First-principles data

CdI2-type GeS2 (carriers: electrons) was studied in PBEsol, with HSE06's band energies, where its electron mobility μ_e along the most favorable axis, from full electron–phonon matrix elements equals 150 cm² V⁻¹ s⁻¹, its basal-plane electron mobility equals 150 cm² V⁻¹ s⁻¹, its electron mobility along [001] (tetragonal) or [0001] (trigonal or hexagonal) equals 75 cm² V⁻¹ s⁻¹, its electron weighted mobility μ_w (mobility × DOS mass^(3/2)) equals 210 cm² V⁻¹ s⁻¹, its electron momentum relaxation time equals 26 fs and its magnitude of the thermoelectric power α for electron doping of 10¹⁸ cm⁻³ within that model equals 480 μV K⁻¹.
Li2PrGaS4 [I-42m] (carriers: electrons) was studied in PBEsol, with HSE06's band energies, where its electron mobility μ_e along the most favorable axis, from full electron–phonon matrix elements equals 10 cm² V⁻¹ s⁻¹, its in-plane (basal) mobility of electrons in a uniaxial crystal equals 10 cm² V⁻¹ s⁻¹, its electron mobility along [001] (tetragonal) or [0001] (trigonal or hexagonal) equals 8 cm² V⁻¹ s⁻¹, its electron weighted mobility μ_w (mobility × DOS mass^(3/2)) equals 42 cm² V⁻¹ s⁻¹, its electron momentum relaxation time equals 5 fs and its magnitude of the thermoelectric power α for electron doping of 10¹⁸ cm⁻³ within that model equals 580 μV K⁻¹.
Within PBEsol, with HSE06's band energies, orthorhombic RuTe2 (carriers: electrons) is found to have an electron mobility μ_e along the most favorable axis, from full electron–phonon matrix elements of 120 cm² V⁻¹ s⁻¹, an electron weighted mobility μ_w (mobility × DOS mass^(3/2)) of 100 cm² V⁻¹ s⁻¹, an electron momentum relaxation time of 62 fs, a magnitude of the thermoelectric power α for electron doping of 10¹⁸ cm⁻³ within that model of 460 μV K⁻¹, a percentage of n-type resistivity due to acoustic-phonon scattering, rounded to the nearest 5% of 5 % and a m*_DOS (electrons, HSE06 bands) of 0.89 m₀.
Ag2InAlSe4 [I-4] (carriers: electrons) was studied in PBEsol, with HSE06's band energies, where its electron mobility μ_e along the most favorable axis, from full electron–phonon matrix elements equals 800 cm² V⁻¹ s⁻¹, its in-plane (basal) mobility of electrons in a uniaxial crystal equals 770 cm² V⁻¹ s⁻¹, its electron mobility along [001] (tetragonal) or [0001] (trigonal or hexagonal) equals 800 cm² V⁻¹ s⁻¹, its electron weighted mobility μ_w (mobility × DOS mass^(3/2)) equals 42 cm² V⁻¹ s⁻¹, its electron momentum relaxation time equals 68 fs and its magnitude of the thermoelectric power α for electron doping of 10¹⁸ cm⁻³ within that model equals 230 μV K⁻¹.
CuAlS2 [P-4m2] (carriers: electrons) was studied in PBEsol, with HSE06's band energies, where its electron mobility μ_e along the most favorable axis, from full electron–phonon matrix elements equals 570 cm² V⁻¹ s⁻¹, its in-plane (basal) mobility of electrons in a uniaxial crystal equals 560 cm² V⁻¹ s⁻¹, its electron mobility along [001] (tetragonal) or [0001] (trigonal or hexagonal) equals 570 cm² V⁻¹ s⁻¹, its electron weighted mobility μ_w (mobility × DOS mass^(3/2)) equals 76 cm² V⁻¹ s⁻¹, its electron momentum relaxation time equals 88 fs and its magnitude of the thermoelectric power α for electron doping of 10¹⁸ cm⁻³ within that model equals 280 μV K⁻¹.
Within PBEsol, with HSE06's band energies, AlTe [P63/mmc] (carriers: electrons) is found to have an electron mobility μ_e along the most favorable axis, from full electron–phonon matrix elements of 99 cm² V⁻¹ s⁻¹, an in-plane (basal) mobility of electrons in a uniaxial crystal of 99 cm² V⁻¹ s⁻¹, an electron mobility along [001] (tetragonal) or [0001] (trigonal or hexagonal) of 80 cm² V⁻¹ s⁻¹, an electron weighted mobility μ_w (mobility × DOS mass^(3/2)) of 190 cm² V⁻¹ s⁻¹, an electron momentum relaxation time of 23 fs and a magnitude of the thermoelectric power α for electron doping of 10¹⁸ cm⁻³ within that model of 500 μV K⁻¹.
TlYS2 [R-3m] (carriers: both) was studied in PBEsol, with HSE06's band energies, where its electron mobility μ_e along the most favorable axis, from full electron–phonon matrix elements equals 19 cm² V⁻¹ s⁻¹, its in-plane (basal) mobility of electrons in a uniaxial crystal equals 14 cm² V⁻¹ s⁻¹, its electron mobility along [001] (tetragonal) or [0001] (trigonal or hexagonal) equals 19 cm² V⁻¹ s⁻¹, its electron weighted mobility μ_w (mobility × DOS mass^(3/2)) equals 49 cm² V⁻¹ s⁻¹, its electron momentum relaxation time equals 8 fs and its magnitude of the thermoelectric power α for electron doping of 10¹⁸ cm⁻³ within that model equals 550 μV K⁻¹.
Within PBEsol, with HSE06's band energies, BeGeN2 [P-4m2] (carriers: electrons) is found to have an electron mobility μ_e along the most favorable axis, from full electron–phonon matrix elements of 810 cm² V⁻¹ s⁻¹, an in-plane (basal) mobility of electrons in a uniaxial crystal of 810 cm² V⁻¹ s⁻¹, an electron mobility along [001] (tetragonal) or [0001] (trigonal or hexagonal) of 450 cm² V⁻¹ s⁻¹, an electron weighted mobility μ_w (mobility × DOS mass^(3/2)) of 190 cm² V⁻¹ s⁻¹, an electron momentum relaxation time of 150 fs and a magnitude of the thermoelectric power α for electron doping of 10¹⁸ cm⁻³ within that model of 330 μV K⁻¹.
Within PBEsol, with HSE06's band energies, zinc-blende BAs (carriers: electrons) is found to have an electron mobility μ_e along the most favorable axis, from full electron–phonon matrix elements of 1600 cm² V⁻¹ s⁻¹, an electron weighted mobility μ_w (mobility × DOS mass^(3/2)) of 2100 cm² V⁻¹ s⁻¹, an electron momentum relaxation time of 270 fs, a magnitude of the thermoelectric power α for electron doping of 10¹⁸ cm⁻³ within that model of 450 μV K⁻¹, a percentage of n-type resistivity due to acoustic-phonon scattering, rounded to the nearest 5% of 75 % and a m*_DOS (electrons, HSE06 bands) of 1.18 m₀.
ordered CuAlTe1.5Se0.5 [Fmm2] (carriers: electrons) was studied in PBEsol, with HSE06's band energies, where its electron mobility μ_e along the most favorable axis, from full electron–phonon matrix elements equals 950 cm² V⁻¹ s⁻¹, its electron weighted mobility μ_w (mobility × DOS mass^(3/2)) equals 120 cm² V⁻¹ s⁻¹, its electron momentum relaxation time equals 120 fs, its magnitude of the thermoelectric power α for electron doping of 10¹⁸ cm⁻³ within that model equals 290 μV K⁻¹, its percentage of n-type resistivity due to acoustic-phonon scattering, rounded to the nearest 5% equals 15 % and its m*_DOS (electrons, HSE06 bands) equals 0.28 m₀.
SrAl2C2 [P-3m1] (carriers: electrons) was studied in PBEsol, with HSE06's band energies, where its electron mobility μ_e along the most favorable axis, from full electron–phonon matrix elements equals 230 cm² V⁻¹ s⁻¹, its in-plane (basal) mobility of electrons in a uniaxial crystal equals 230 cm² V⁻¹ s⁻¹, its electron mobility along [001] (tetragonal) or [0001] (trigonal or hexagonal) equals 100 cm² V⁻¹ s⁻¹, its electron weighted mobility μ_w (mobility × DOS mass^(3/2)) equals 200 cm² V⁻¹ s⁻¹, its electron momentum relaxation time equals 40 fs and its magnitude of the thermoelectric power α for electron doping of 10¹⁸ cm⁻³ within that model equals 450 μV K⁻¹.
CdI2-type SiS2 [P-3m1] (carriers: electrons) was studied in PBEsol, with HSE06's band energies, where its electron mobility μ_e along the most favorable axis, from full electron–phonon matrix elements equals 170 cm² V⁻¹ s⁻¹, its basal-plane electron mobility equals 170 cm² V⁻¹ s⁻¹, its electron mobility along [001] (tetragonal) or [0001] (trigonal or hexagonal) equals 19 cm² V⁻¹ s⁻¹, its electron weighted mobility μ_w (mobility × DOS mass^(3/2)) equals 450 cm² V⁻¹ s⁻¹, its electron momentum relaxation time equals 26 fs and its magnitude of the thermoelectric power α for electron doping of 10¹⁸ cm⁻³ within that model equals 530 μV K⁻¹.